{"compound": "tetragonal As2CaZn", "space_group": "P4/nmm", "method": "r²SCAN", "wavelength of the reflectance dip [nm]": 580, "dip reflectance [%]": 20}
{"compound": "orthorhombic InRh6Zr5", "space_group": "Immm", "method": "r²SCAN", "wavelength of the reflectance dip [nm]": 500, "dip reflectance [%]": 41}